Calculated properties

According to r2SCAN+rVV10, Ba2Cu4Zr3S10 (C2/m) has a density of 4.48 g/cm³, an energy above competing phases of 18 meV/atom and a cohesive energy of 5.15 eV/atom. According to PBE, lutetium iridium germanide (LuIr$_{2}$Ge) (I4/mmm) (no spin) has a density of 14.11 g/cm³, a cohesive energy of 6.12 eV/atom and a states at Fermi level of 0.69 per eV per atom. At the PBE level, zinc-blende GaP shows a density of 4.01 g/cm³, an energy above competing phases of -369 meV/atom and a cohesive energy of 3.48 eV/atom. As measured, it has a density of 4.129 g/cm³ (zinc-blende, X-ray density from lattice constant) and a cohesive energy of 163 kcal/mol, or 3.53 eV per atom. According to PBE, Ti4Ta5Ru9 (P-3m1) has a density of 12.02 g/cm³, an energy above competing phases of 5 meV/atom, a cohesive energy of 7.32 eV/atom and a states at Fermi level of 1.05 per eV per atom. According to r2SCAN+rVV10, Si$_{4}$BiAs$_{5}$ (P$\bar{3}$m1) has a density of 4.69 g/cm³ and a cohesive energy of 3.75 eV/atom. According to r2SCAN+rVV10, HgCr(BF$_{4}$)$_{2}$ (P$\bar{1}$) has a density of 4.13 g/cm³, an energy above competing phases of 55 meV/atom and a cohesive energy of 4.69 eV/atom. According to r2SCAN+D4, LiScSe2 (P42/mmc) has a density of 4.26 g/cm³ and an energy above competing phases of 32 meV/atom. According to r2SCAN+rVV10, AgHgI3 (Cc) has a density of 6.13 g/cm³, an energy above competing phases of 12 meV/atom and a cohesive energy of 1.94 eV/atom. At the r2SCAN+rVV10 level, zinc manganese sulfide (ZnMn$_{4}$S$_{5}$) (R3m) shows a density of 3.58 g/cm³, an energy above competing phases of 7 meV/atom and a cohesive energy of 4.16 eV/atom. At the r2SCAN+rVV10 level, Si$_{2}$O$_{3}$(OH)$_{2}$·3H$_{2}$O (P1) shows a density of 1.68 g/cm³ and a cohesive energy of 4.54 eV/atom. According to PBEsol, Mn5Si3-type Zr$_{5}$Si$_{3}$ (P6$_{3}$/mcm) has a density of 5.98 g/cm³ and a states at Fermi level of 0.39 per eV per atom. In experiments on Zr5Si3 (P63/mcm), the density is 5.99 g/cm³. According to PBE, NaCl-type ScO has a density of 4.53 g/cm³, a cohesive energy of 6.50 eV/atom and a states at Fermi level of 0.47 per eV per atom. At the r2SCAN+rVV10 level, Ag$_{3}$AsSe$_{3}$ (R3c) shows a density of 6.57 g/cm³, an energy above competing phases of 21 meV/atom and a cohesive energy of 3.07 eV/atom. According to r2SCAN, intermetallic LaNiGa$_{2}$ (Cmmm) has a density of 7.09 g/cm³, an energy above competing phases of -7 meV/atom, a cohesive energy of 4.24 eV/atom and a states at Fermi level of 0.64 per eV per atom. According to r2SCAN+rVV10, sodium hafnium antimonide (Na$_{2}$HfSb$_{2}$) (P$\bar{3}$m1) (no spin) has a density of 5.74 g/cm³, a cohesive energy of 3.37 eV/atom and a states at Fermi level of 0.10 per eV per atom. According to r2SCAN+rVV10, ordered MnSe$_{0.5}$S$_{0.5}$ (I$\bar{4}$2d) has a density of 4.05 g/cm³, an energy above competing phases of 14 meV/atom and a cohesive energy of 4.18 eV/atom. According to r2SCAN+U, lithium iron oxide (LiFeO$_{2}$) (Immm) has a density of 2.93 g/cm³. When LiFeO2 (cubic, Fm-3m) is measured, the density is 4.368 g/cm³ (single crystal). At the r2SCAN level, MnPtZn (Pnma) shows a density of 12.08 g/cm³, an energy above competing phases of 23 meV/atom, a cohesive energy of 4.01 eV/atom and a states at Fermi level of 0.25 per eV per atom. According to PBE, Tl3BS3 (P21/m) has a density of 6.09 g/cm³, an energy above competing phases of -9 meV/atom and a cohesive energy of 3.49 eV/atom. According to r2SCAN+rVV10, BaSrSbCl (Pnma) has a density of 4.38 g/cm³, an energy above competing phases of 36 meV/atom and a cohesive energy of 4.02 eV/atom. At the r2SCAN level, lanthanum copper iron oxide (LaCu$_{3}$Fe$_{4}$O$_{12}$) (Im$\bar{3}$) shows a density of 6.25 g/cm³, an energy above competing phases of -10 meV/atom, a cohesive energy of 5.00 eV/atom and a states at Fermi level of 0.16 per eV per atom. At the r2SCAN+U level, CdI2-type VI$_{2}$ shows a density of 4.84 g/cm³. When it is measured, the density is 5 g/cm³ (273 K). According to r2SCAN+U, rubidium vanadium oxide (Rb$_{2}$VO$_{3}$) (Cmcm) has a density of 4.39 g/cm³ and an energy above competing phases of 20 meV/atom. According to r2SCAN, CaAg4Si2 (Cmmm) (no spin) has a density of 6.74 g/cm³, a cohesive energy of 3.46 eV/atom and a states at Fermi level of 0.31 per eV per atom. At the PBE level, magnesium protactinium oxide (MgPa$_{2}$O$_{6}$) (P4$_{2}$/mnm) shows a density of 7.44 g/cm³, an energy above competing phases of 3 meV/atom and a cohesive energy of 7.16 eV/atom. According to r2SCAN, Li3MoO3F3 (R3) has a density of 3.62 g/cm³, an energy above competing phases of 21 meV/atom and a cohesive energy of 4.86 eV/atom. At the r2SCAN level, silver barium fluoride (AgBaF$_{4}$) (I4/mcm) shows a density of 5.03 g/cm³, an energy above competing phases of -9 meV/atom and a cohesive energy of 4.17 eV/atom. According to r2SCAN+rVV10, IrSeBr (Pnma) has a density of 9.22 g/cm³, an energy above competing phases of 123 meV/atom and a cohesive energy of 4.18 eV/atom. At the r2SCAN+U level, He2FeSiF6 (I4/mmm) shows a density of 3.19 g/cm³ and an energy above competing phases of 30 meV/atom. At the r2SCAN+rVV10 level, sodium manganese fluoride (NaMnF$_{4}$) (P2$_{1}$/c) shows a density of 3.39 g/cm³, an energy above competing phases of -25 meV/atom and a cohesive energy of 4.34 eV/atom. At the r2SCAN level, bismuth magnesium fluoride (BiMgF$_{7}$) (C2/c) shows a density of 5.53 g/cm³ and a cohesive energy of 3.68 eV/atom. At the r2SCAN level, potassium copper oxide (KCu$_{3}$O$_{4}$) (P4/mmm) shows a density of 4.23 g/cm³, an energy above competing phases of 36 meV/atom and a cohesive energy of 3.91 eV/atom.